Compound; Space group; Functional; Remark; Formation energy [eV/atom]
RbK2H2F; I4/mmm; LAK; -; -1.21
SrLa2O4; Cmcm, no. 63; r2SCAN+rVV10; doubtful: it includes the strain energy of another functional's geometry; -3.46
KBa2InBr6; R3, no. 146; r2SCAN+SOC; -; -2.12
K3NbO4; I4/mmm, no. 139; optB88-vdW; -; -2.13